Simulation summary

| Compound | Symmetry | Case | Theory | Result |
|---|---|---|---|---|
| Ga4N3P | R3m | neutral P vacancy, 32-atom cell, from the pure elements | DFT-PBEsol | defect formation enthalpy ΔHf 0.52 eV |
| (100) Cs2PbCl2Br2 surface | I4/mmm, no. 139 | 8.4 Å thick film | HISS+SOC | calculated VBM–CBM gap 3.19 eV |
| La2AuGe | - | (110) film, about 10 Å thick (on the ordered crystal's own axes) | HSEsol | work function 2.91 eV |
| RbBeF3 | P2_12_12_1, no. 19 | - | r²SCAN+D3(BJ) | me* 0.56 m_e |
| Ni6SnTe2 | I4mm | (100) surface, 5.6 Å film | DFT-r2SCAN | surface energy γ 1.21 J m-2 |
| (100) CoIn5 surface | I4/mcm, no. 140 | 6.9 Å thick film | DFT-r2SCAN | density of states N(E) averaged over approximately EF ± 0.4 eV 0.652 states/eV per atom |
| Si8CGe7 | Pmm2, no. 25 | neutral missing germanium atom (V_Ge) (site 3 of 5), 32 atoms per supercell, pure elements as reference | DFT-r2SCAN | defect formation enthalpy ΔHf 2.99 eV |
| (010) YSbS3 surface | P2_1/m, no. 11 | 10.1 Å thick film | HISS | calculated VBM–CBM gap 2.35 eV |